Compound, Space group, Theory, Remark, Mixing enthalpy with respect to P1̄ CaTi₂O₅ and P1̄ CaPb₂O₅ [meV atom⁻¹]
Ca₂O₁₀Pb₃Ti, #2, HSE06, doubtful: it includes the strain energy of another functional's geometry, 32.52